Simulation summary

r2SCAN meta-GGA gives a Ga atom (neighbours O at 1.81, 1.88 and 1.93 Å; H at 1.53 Å; nearest metal Zn at 2.77 Å; 1.53 Å from the defect) at an O vacancy holding two H (charge 0; as two H on metals; the missing O was bonded to 2 In and 1 Zn; nearest metals In at 2.0 Å, In at 2.1 Å, Zn at 2.2 Å, Ga at 2.9 Å and Zn at 3.3 Å) in non-crystalline InGaZnO4 formed by cooling at 3 kelvin per picosecond (remark: such values missed their lab check; a learned potential made the glass) a quadrupole coupling C_Q of ⁷¹Ga of -32.6 MHz and a field-gradient asymmetry η of 0.78.